DFT results

Within ωB97M-V/SMD//B3LYP-D4, the aqueous cleavage of the Ga-N bond of Ga(OH)2(H2O)-NHGa(OH)2(H2O) (a cluster model of GaN) by HBr (3 further explicit waters, etchant at 1 mol/L, its parts already together, a path on which the metal first binds the new group) (remark: this method missed its lab check; the metal has fewer neighbors than in many solids, so may react far more easily than its film; the metal may hold too few waters; ωB97M-V's barriers on metals are below measured ones; forms with a further bridge, which can be much lower, were left out) is found to have a Gibbs energy barrier at 25 °C (largest rise from the reactants or any minimum reached first) of 56.8 kJ/mol and a log10 of the Eyring rate per bond in s⁻¹ (25 °C, 1 mol/L of preassociated etchant) of 2.8.
the Si–H bond-breaking reaction of Si(OSiH3)3–H, a cluster model for native SiO_x on Si, with H2F3⁻(aq) (3 additional explicit waters, etchant concentration 1 mol/L, associative mechanism, alternative to the lowest-energy path located) was studied in r2SCAN-D4/SMD//B3LYP-D4 (remark: this method missed its lab check), where its Gibbs energy barrier at 25 °C (largest rise from the reactants or any minimum reached first) equals 60.4 kJ/mol.
Within DLPNO-CCSD(T)/CBS//B3LYP-D4 plus ωB97M-V/SMD solvation, hydrolysis of the Ga–P bond in the GaP cluster model Ga(OH)2(H2O)-PH2 by H2O in aqueous solution (hydrolysis pathway, in pure water, 3 extra water molecules treated explicitly) (remark: this method missed its lab check; the metal has fewer neighbors than in many solids, so may react far more easily than its film; the metal may hold too few waters; ωB97M-V's barriers on metals are below measured ones) is found to have a Gibbs energy barrier at 25 °C (largest rise from the reactants or any minimum reached first) of 73.0 kJ/mol and a log10 of the Eyring rate per bond in s⁻¹ (25 °C, in pure water) of 0.0.
Si–C bond cleavage by aqueous HF2⁻ in the low-k organosilicate cluster model Si(OSiH3)2(OH)-CH3 (3 additional explicit waters, etchant concentration 1 mol/L, associative mechanism, alternative to the lowest-energy path located) was studied in PBE0-D3(BJ)/SMD//B3LYP-D4 (remark: this method missed its lab check), where its Gibbs energy barrier at 25 °C (largest rise from the reactants or any minimum reached first) equals 167.7 kJ/mol.
Within ωB97M-V/C-PCM//B3LYP-D4, hydrolysis of the Si–N bond in the SiCN cluster model Si(CH3)(OH)2-NHSiH3 by H2O in aqueous solution (+3 explicit H2O, pure H2O, associative) (remark: this method missed its lab check; ωB97M-V's Si-N barriers are far below those from measured etch rates) is found to have a Gibbs energy barrier at 25 °C (largest rise from the reactants or any minimum reached first) of 101.0 kJ/mol and a log10 of the Eyring rate per bond in s⁻¹ (25 °C, in pure water) of -4.9.
H3PO4-facilitated water attack on cluster-modeled SiO2 (Si(OH)F2-OSi(OH)3) with Si-O bond rupture in an aqueous medium (with 3 extra explicit water molecules and 1 M etchant, via an associative route) was studied in PBE0-D3(BJ)/SMD//B3LYP-D4 (remark: this method missed its lab check), where its Gibbs energy barrier at 25 °C (largest rise from the reactants or any minimum reached first) equals 58.6 kJ/mol and its log10 of the Eyring rate per bond in s⁻¹ (25 °C, 1 mol/L of etchant) equals 2.5.
Within r2SCAN-D4/SMD//B3LYP-D4, the attack of water that breaks the Si–Si bond of the SiGe cluster model SiH(GeH3)2-SiH3 in the aqueous phase (+3 explicit H2O, pure H2O, direct, no adduct) (remark: this method missed its lab check) is found to have a Gibbs energy barrier at 25 °C (largest rise from the reactants or any minimum reached first) of 144.0 kJ/mol and a log10 of the Eyring rate per bond in s⁻¹ (25 °C, in pure water) of -12.4.
Within r2SCAN-D4/SMD//B3LYP-D4, aqueous-phase scission of the germanium–sulfur bond in GeH2(OH)-SGeH3 (a molecular model for GeS2) by HBr (3 more waters included explicitly, 1 mol dm⁻³ etchant with its components already associated, proceeds directly with no adduct) (remark: this method missed its lab check) is found to have a Gibbs energy barrier at 25 °C (largest rise from the reactants or any minimum reached first) of 66.5 kJ/mol and a log10 of the Eyring rate per bond in s⁻¹ (25 °C, 1 mol/L of preassociated etchant) of 1.1.
Within LC-ωPBE-D3(BJ)/SMD//B3LYP-D4, the NH3-induced splitting of the Si–N bond in a water-solvated silicon nitride cluster (Si(NH2)3-N(SiH3)2) (with 3 extra explicit water molecules and 1 M etchant, via an associative route) (remark: this method missed its lab check; ωB97M-V's Si-N barriers are far below those from measured etch rates) is found to have a Gibbs energy barrier at 25 °C (largest rise from the reactants or any minimum reached first) of 121.9 kJ/mol and a log10 of the Eyring rate per bond in s⁻¹ (25 °C, 1 mol/L of etchant) of -8.6.
the aqueous cleavage of the Si-O bond of Si(OSiH3)3-OH (a cluster model of SiO2) by OH⁻ (3 further explicit waters, etchant at 1 mol/L, associative path) was studied in PBE0-D3(BJ)/SMD//B3LYP-D4 (remark: this method missed its lab check), where its Gibbs energy barrier at 25 °C (largest rise from the reactants or any minimum reached first) equals 75.0 kJ/mol and its log10 of the Eyring rate per bond in s⁻¹ (25 °C, 1 mol/L of etchant) equals -0.3.
the oxidation of the Ge–Si bond in the SiGe cluster model Ge(SiH3)(OH)2-SiH3 by HO2⁻ in water (multi-step oxidation in 1 M etchant, no added explicit water molecules) was studied in r2SCAN-D4/SMD//B3LYP-D4 (remark: this method missed its lab check; with so few waters the separated reactants lie too high, so the etchant seems too reactive; ωB97M-V's barriers for Ge and SiGe are far above those from measured etch rates), where its Gibbs energy barrier at 25 °C (largest rise from the reactants or any minimum reached first) equals 19.2 kJ/mol and its log10 of the Eyring rate per bond in s⁻¹ (25 °C, 1 mol/L of etchant) equals 9.4.
the cleavage of the Si–N bond by aqueous OH⁻ in the Si(NH2)3-NHBH2 cluster model of SiBN (with 3 extra explicit water molecules and 1 M etchant, via an associative route) was studied in r2SCAN-D4/SMD//B3LYP-D4 (remark: this method missed its lab check; ωB97M-V's Si-N barriers are far below those from measured etch rates), where its Gibbs energy barrier at 25 °C (largest rise from the reactants or any minimum reached first) equals 63.2 kJ/mol and its log10 of the Eyring rate per bond in s⁻¹ (25 °C, 1 mol/L of etchant) equals 1.7.
Within r2SCAN-D4/SMD//B3LYP-D4, the aqueous cleavage of the Si-O bond of SiH(OSiH3)2-OSiH3 (a cluster model of hydrogen silsesquioxane) by HF with H3O⁺ (3 further explicit waters, etchant at 1 mol/L, its parts already together, an alternative to the lowest path found, associative path) (remark: this method missed its lab check) is found to have a Gibbs energy barrier at 25 °C (largest rise from the reactants or any minimum reached first) of 75.2 kJ/mol.
the reaction in which HF, acting with HCl, splits the Si–O bond of Si(OSiH3)2(CH3)–OSiH3 (a cluster model of a low-dielectric-constant organosilicate) in water (associative route in 1 M pre-associated etchant with 3 extra explicit solvent waters, an alternative to the lowest-lying route located) was studied in PBE0-D3(BJ)/SMD//B3LYP-D4 (remark: this method missed its lab check), where its Gibbs energy barrier at 25 °C (largest rise from the reactants or any minimum reached first) equals 89.4 kJ/mol.
the aqueous cleavage of the Si-O bond of Si(OH)2F-OSiH3 (a cluster model of SiO2) by acid hydrolysis with H3O⁺ (2 further explicit waters, etchant at 1 mol/L, associative path) was studied in ωB97M-V/C-PCM//B3LYP-D4 (remark: this method missed its lab check; probably too high, as the hydronium must stay beside the bond), where its Gibbs energy barrier at 25 °C (largest rise from the reactants or any minimum reached first) equals 83.5 kJ/mol and its log10 of the Eyring rate per bond in s⁻¹ (25 °C, 1 mol/L of etchant) equals -1.8.
the splitting of Hf(OH)3-OHf(OH)3 (model cluster for HfO2) at its Hf–O bond by the HF2⁻ anion together with the NH4⁺ cation in aqueous medium (+3 explicit H2O, 1 M etchant in already associated form, alternative to the lowest route found, entering ligand binds the metal first) was studied in ωB97M-V/SMD//B3LYP-D4 (remark: this method missed its lab check; the metal has fewer neighbors than in many solids, so may react far more easily than its film; the metal may hold too few waters; ωB97M-V's barriers on metals are below measured ones; forms with a further bridge, which can be much lower, were left out), where its Gibbs energy barrier at 25 °C (largest rise from the reactants or any minimum reached first) equals 93.9 kJ/mol.
Within PBE0-D3(BJ)/SMD//B3LYP-D4, hydrolysis of the Si–Sn bond in the SiGeSn cluster model Si(OH)3-SnH3 by H2O in aqueous solution (alternative associative route rather than the lowest found, in neat water with 3 additional explicit waters) (remark: this method missed its lab check) is found to have a Gibbs energy barrier at 25 °C (largest rise from the reactants or any minimum reached first) of 59.8 kJ/mol.
Within ωB97M-V/C-PCM//B3LYP-D4, aqueous-phase scission of the tantalum–oxygen bond in TaO(OH)2-OTaO(OH)2 (a molecular model for Ta2O5) by H2SO4 (+3 explicit H2O, 1 M etchant in already associated form, alternative to the lowest route found, entering ligand binds the metal first) (remark: this method missed its lab check; rough, as a constrained structure stands in for a saddle; the metal has fewer neighbors than in many solids, so may react far more easily than its film; the metal may hold too few waters; ωB97M-V's barriers on metals are below measured ones; forms with a further bridge, which can be much lower, were left out) is found to have a Gibbs energy barrier at 25 °C (largest rise from the reactants or any minimum reached first) of 89.1 kJ/mol.
Within ωB97M-V/C-PCM//B3LYP-D4, the Si-N bond-breaking reaction in wet etching of silicon nitride by aqueous HF plus H3O⁺ (cluster model Si(NH2)(OH)2-NH2) (associative reaction path, 1 M etchant as a preformed complex, 3 added explicit waters) (remark: this method missed its lab check; ωB97M-V's Si-N barriers are far below those from measured etch rates) is found to have a Gibbs energy barrier at 25 °C (largest rise from the reactants or any minimum reached first) of 47.2 kJ/mol and a log10 of the Eyring rate per bond in s⁻¹ (25 °C, 1 mol/L of preassociated etchant) of 4.5.
Within ωB97M-V/C-PCM//B3LYP-D4, the oxidation of the Si–Ge bond in the SiGe cluster model SiH(SiH3)2-GeH3 by HO2⁻ in water (stepwise oxidation mechanism, 3 additional explicit waters, etchant concentration 1 mol/L) (remark: this method missed its lab check; ωB97M-V's barriers for Ge and SiGe are far above those from measured etch rates) is found to have a Gibbs energy barrier at 25 °C (largest rise from the reactants or any minimum reached first) of 41.2 kJ/mol and a log10 of the Eyring rate per bond in s⁻¹ (25 °C, 1 mol/L of etchant) of 5.6.
Within ωB97M-V/SMD//B3LYP-D4, the aqueous cleavage of the Zn-O bond of Zn(OH)(H2O)2-OIn(OH)2(H2O) (a cluster model of an oxide of In, Ga, Zn or Sn, such as IGZO or ITO) by HF with H3O⁺ (via initial addition of the incoming ligand to the metal, 1 M etchant as a preformed complex, 3 added explicit waters) (remark: this method missed its lab check; the metal has fewer neighbors than in many solids, so may react far more easily than its film; the metal may hold too few waters; ωB97M-V's barriers on metals are below measured ones; forms with a further bridge, which can be much lower, were left out) is found to have a Gibbs energy barrier at 25 °C (largest rise from the reactants or any minimum reached first) of 39.7 kJ/mol and a log10 of the Eyring rate per bond in s⁻¹ (25 °C, 1 mol/L of preassociated etchant) of 5.8.
Within ωB97M-V/C-PCM//B3LYP-D4, the Si–O bond-breaking step in the wet etching of SiO2 (modeled by the Si(OSiH3)2F-OSiH3 cluster) by aqueous HF with acetic acid (associative route in 1 M pre-associated etchant with 3 extra explicit solvent waters, an alternative to the lowest-lying route located) (remark: this method missed its lab check) is found to have a Gibbs energy barrier at 25 °C (largest rise from the reactants or any minimum reached first) of 58.2 kJ/mol.
the aqueous oxidation of the Ge-H bond of GeH(GeH3)2-H (a cluster model of germanium) by peracetic acid with HF (+3 explicit H2O, [preassociated etchant] = 1 M, one-step oxidation) was studied in ωB97M-V/C-PCM//B3LYP-D4 (remark: this method missed its lab check; B3LYP-D4 and ωB97M-V disagree, so the saddle may be misplaced; probably too high, as this functional overestimates saddles with a long O-O bond; ωB97M-V's barriers for Ge and SiGe are far above those from measured etch rates), where its Gibbs energy barrier at 25 °C (largest rise from the reactants or any minimum reached first) equals 145.6 kJ/mol and its log10 of the Eyring rate per bond in s⁻¹ (25 °C, 1 mol/L of preassociated etchant) equals -12.7.
Within ωB97M-V/SMD//B3LYP-D4, HF2⁻-induced rupture of the Si–H bond of SiF3-H in aqueous media (3 additional explicit waters, etchant concentration 1 mol/L, associative mechanism, alternative to the lowest-energy path located) (remark: this method missed its lab check; rough, as a constrained structure stands in for a saddle) is found to have a Gibbs energy barrier at 25 °C (largest rise from the reactants or any minimum reached first) of 29.6 kJ/mol.